DFT results

| crystal | symmetry | functional | energy relative to the P31m order with 67% unlike pairs [meV/atom] |
|---|---|---|---|
| In$_3$AlGa$_2$P$_3$As$_3$ | P31c | GFN1-xTB (tight binding) | -0.419 |
| Ga$_3$Al$_3$As$_2$PSb$_3$ | P31c | GGA-PBE | 1.039 |